DFT results

| formula | space group | theory | result |
|---|---|---|---|
| In₄As₃Se | I-42m | r²SCAN+rVV10 | imaginary part of the interband dielectric function at 0.5 eV 5.8; imaginary part of the interband dielectric function at 0.75 eV 1.5; imaginary part of the interband dielectric function at 1 eV 0.69; imaginary part of the interband dielectric function at 1.25 eV 0.42; imaginary part of the interband dielectric function at 1.5 eV 0.17; imaginary part of the interband dielectric function at 2 eV 0.22 |
| NaPu₃S₄ | Cmmm | DFT-r2SCAN | volume per atom 23.2 Å³ per atom |
| Ba₂In₇Ge | P-4m2 | DFT-r2SCAN | real dielectric function ε1(633 nm) -1.9; imaginary part of the dielectric function at 633 nm 24 |
| Cs₂TlCu₂F₇ | I4/mmm | DFT-HSE06 | calculated minimum direct energy gap 3.72 eV |
| Sc₅Rh₂ | C2/c | DFT-r2SCAN | net magnetic moment μ 0.00 μ_B/atom |
| CaPt(PO₄)₂ | P-3 | DFT-r2SCAN | EFG tensor eigenvalue Vzz for Ca 0.97 ×10²¹ V/m²; Ca quadrupolar asymmetry parameter ηQ 0.00; magnitude of the Ca quadrupole coupling constant 0.952 MHz; highest Ca NQR frequency 0.204 MHz; EFG tensor eigenvalue Vzz for P -3.08 ×10²¹ V/m²; P quadrupolar asymmetry parameter ηQ 0.00 |
| BaVOF₄ | Fdd2 | r²SCAN+U | electron occupation of the 5p subshell per barium atom 5.9; occupied Ba 5p band center relative to the valence band maximum -11.38 eV; electron occupation of the 3d subshell per vanadium atom 2.9; occupied V 3d band center relative to the valence band maximum -3.44 eV; electron occupation of the 2p subshell per oxygen atom 4.7; occupied O 2p band center relative to the valence band maximum -3.27 eV |
| Hg₃Ga₂I₂ | P2/m | r²SCAN+rVV10 | dip position in the reflection spectrum 500 nm; reflectance at the dip 30 % |
| V₄Al₄₁ | F-43m | DFT-r2SCAN | elastic constant C11 138 GPa; elastic constant C12 75.3 GPa; elastic constant C44 69.6 GPa |
| ZrNi₆Ga | P4/mmm | DFT-r2SCAN | L* 83; CIE 1976 a* coordinate 1; CIE 1976 b* coordinate 6; CIELAB chroma C* 6 |
| Y₅Sc | P-62m | DFT-r2SCAN | number of electrons per f.u. not assigned to any atom 0.49 |
| MgPd₆Sb₂ | C2/m | DFT-r2SCAN | elastic constant C46 6.1 GPa |
| Ca3PdAl3Ge2 | P-62m | DFT-r2SCAN | volume per atom 20.4 Å³ per atom |
| sodium dihydrogen phosphide (NaPH₂) | C2/c | DFT-r2SCAN | EFG tensor eigenvalue Vzz for Na -0.61 ×10²¹ V/m²; Na quadrupolar asymmetry parameter ηQ 1; magnitude of the Na quadrupole coupling constant 1.52 MHz; highest Na NQR frequency 0.880 MHz; EFG tensor eigenvalue Vzz for P -11.5 ×10²¹ V/m²; P quadrupolar asymmetry parameter ηQ 0.82 |
| RbLiUTe₃ | Cmcm | r²SCAN+rVV10 | electron occupation of the 4p subshell per rubidium atom 6.0; occupied Rb 4p band center relative to the valence band maximum -11.13 eV; electron occupation of the 6d subshell per uranium atom 2.5; electron occupation of the 5f subshell per uranium atom 2.9; occupied U 5f band center relative to the valence band maximum -0.61 eV; electron occupation of the 5s subshell per tellurium atom 1.7 |
| NaBa3Ru2O9 | P63/mmc | DFT-r2SCAN | reflectivity at 450 nm 24 %; reflectivity at 550 nm 22 %; reflectivity at 633 nm 16 %; reflectivity at 650 nm 16 % |